Calculated properties

| Crystal | Symmetry | Case | Method | Remark | Result |
|---|---|---|---|---|---|
| ordered Ga0.125Al0.875N | #8 | - | r²SCAN | - | elastic constant C46 -0.8 GPa |
| Ca1 Mg14 O16 Zn1 | #123 | - | r²SCAN | - | ε(0) 12 |
| As1 Cu3 Se4 | #215 | - | r²SCAN | - | minimum copper–selenium bond distance d_min 2.38 angstrom; minimum arsenic–selenium bond distance d_min 2.48 angstrom |
| 1T-Gd2CCl2 | #164 | calculated at 300 K | r2SCAN+rVV10 | - | median group velocity of heat-carrying phonons along the direction of lowest thermal conductivity 1.9 km/s; κ-weighted median phonon lifetime for transport along the least conductive direction 120 ps |
| pyrochlore terbium titanate | - | - | r²SCAN | - | maximum polar-mode LO frequency ω_LO 719 cm⁻¹ |
| Ca5 S6 Sn1 | #12 | CB electrons | r2SCAN + spin-orbit coupling | - | maximum PF/τ at room temperature 11 ×10¹⁰ W/(m K² s); maximum PF/τ at 600 K 30 ×10¹⁰ W/(m K² s); maximum PF/τ at 900 K 50 ×10¹⁰ W/(m K² s) |
| Cu1 Pd1 Rb1 Se5 | #11 | CB electrons | HSE06 + spin-orbit coupling | - | Seebeck coefficient at 600 K and a carrier concentration of 1e+18 cm⁻³ -634 uV/K; Seebeck coefficient at 600 K and a carrier concentration of 1e+19 cm⁻³ -437 uV/K; Seebeck coefficient at 600 K and a carrier concentration of 1e+20 cm⁻³ -244 uV/K; Seebeck coefficient at 600 K and a carrier concentration of 1e+21 cm⁻³ -101 uV/K |
| F4 Mn1 Sr1 | #88 | - | r2SCAN+U | has imaginary modes | softest phonon mode frequency (negative if unstable) -51 cm⁻¹; highest phonon frequency ω_max 469 cm⁻¹; frequency of the highest longitudinal optical (LO) mode at the Γ point 469 cm⁻¹ |